First-principles data

crystal, symmetry, system, theory, remark, mean outward shift of the defect site's first shell of neighbours [Å], largest shift of a host atom [Å]
Ga7BAs4Sb4, P1, "neutral Ga vacancy (V_Ga) (site 1 of 7), 32-atom supercell", DFT-r2SCAN, -, -0.312, 0.449
RuFeP4, P2/m, "neutral antisite Ru on the Fe sublattice (Ru_Fe), 24-atom supercell", DFT-r2SCAN, -, 0.066, 0.071
Sc2PdAu, P4/mmm, "neutral antisite Au on the Sc sublattice (Au_Sc), 32-atom supercell", DFT-r2SCAN, -, 0.023, 0.235
CoPtNi6, P-6m2, "neutral Ni vacancy (V_Ni) (site 2 of 2), 24-atom supercell", DFT-PBEsol, -, -0.023, 0.076
LaHf2Ir2, I4/mmm, "neutral Ir vacancy (V_Ir), 25-atom supercell", DFT-r2SCAN, -, 0.005, 0.052
ZrIr, P2_1/m, "neutral antisite Ir on the Zr sublattice (Ir_Zr) (14-fold site), 32-atom supercell", DFT-r2SCAN, -, -0.037, 0.270
ZrP2O6F2, P-3, "neutral F vacancy (V_F), 33-atom supercell", r2SCAN+D3(BJ), -, -0.050, 0.050
BaMg8Al4, I4/mmm, "neutral antisite Al on the Mg sublattice (Al_Mg) (10-fold site), 52-atom supercell", DFT-r2SCAN, -, -0.045, 0.061
LiNiSO4F, P-1, "neutral O vacancy (V_O) (site 2 of 4), 32-atom supercell", DFT-HSE06, -, 0.009, 0.818
HfTiO4, Pnc2, "neutral Ti vacancy (V_Ti), 24-atom supercell", DFT-HSE06, -, 0.299, 0.564
Ti4Fe3Pd, P4/mmm, "neutral Fe vacancy (V_Fe) (site 2 of 3), 32-atom supercell", DFT-r2SCAN, doubtful, -0.015, 0.029
ScCu4P2, P4_2/mnm, "neutral P vacancy (V_P), 28-atom supercell", DFT-r2SCAN, -, -0.079, 0.243
BaPdSn, P2_13, "neutral Pd vacancy (V_Pd), 24-atom supercell", DFT-r2SCAN, -, -0.400, 0.406
Hf5Ta2C7, P-1, "neutral C vacancy (next to 3 Hf and 3 Ta), 28-atom cell", DFT-r2SCAN, -, 0.084, 0.104
MgCd2ZnO4, P3m1, "neutral Cd vacancy (V_Cd) (site 2 of 4), 48-atom supercell", DFT-r2SCAN, -, 0.166, 0.543
Mg4Pd3, R-3, "neutral Pd vacancy (V_Pd), 28-atom supercell", DFT-r2SCAN, -, 0.004, 0.191